First-principles data

* In4AsSb3 (Pmm2), +2% biaxial strain in the (001) plane, other dimensions held: PET-OMat-S (machine-learned potential) softest optical mode frequency at q = 0 (negative if unstable) 37.46 cm-1
* BiI6In2Rb (R3, #146): DFT-PBEsol softest optical mode frequency at q = 0 (negative if unstable) 22.52 cm-1, average electronic part of the relative permittivity 5.796, mean long-wavelength refractive index 2.408
* 4H-germanium (P63/mmc, #194), uniaxial [11-20] strain of -2.4%: DFT-HSE06 softest optical mode frequency at q = 0 (negative if unstable) 51.71 cm-1
* Al2As3Ga2Sb (Pmm2, #25), +1.5% (001) biaxial strain: DFT-r2SCAN softest optical mode frequency at q = 0 (negative if unstable) 61.35 cm-1
* HfRuZnZr (I4/mmm, #139), cell parameters taken from HfNbRuZn: DFT-PBEsol softest optical mode frequency at q = 0 (negative if unstable) 98.54 cm-1
* Al5As2P2Sb (I-4m2, #119): DFT-PBEsol softest optical mode frequency at q = 0 (negative if unstable) 59.30 cm-1
* BiI6InRb2 (R3, #146): DFT-HSE06 softest optical mode frequency at q = 0 (negative if unstable) 24.03 cm-1
* MoPd2 (Immm, #71): EAM (force field) softest optical mode frequency at q = 0 (negative if unstable) 87.43 cm-1
* RbCdAlBr6 (P312): DFT-r2SCAN softest optical mode frequency at q = 0 (negative if unstable) 36.92 cm-1, average electronic part of the relative permittivity 2.950, mean long-wavelength refractive index 1.718, signed birefringence (n_ε − n_ω) -0.147
* Ti2PtS2Se4 (P3m1): rVV10 softest optical mode frequency at q = 0 (negative if unstable) 25.50 cm-1
* AgNi2Pt3 (P4/mmm, #123): DFT-r2SCAN (remark: doubtful: the result may have an error that comes from the set-up or the analysis) softest optical mode frequency at q = 0 (negative if unstable) 43.84 cm-1
* BaNiSn3 (I4mm, #107), +1% (001) biaxial strain: DFT-HSE06 softest optical mode frequency at q = 0 (negative if unstable) 74.93 cm-1